Computed values

Formula	Symmetry	Functional	Calculated VBM–CBM gap [eV]
intermetallic Ni8Ag5ZnIn16	P3m1, No. 156	DFT (r2SCAN)	0.00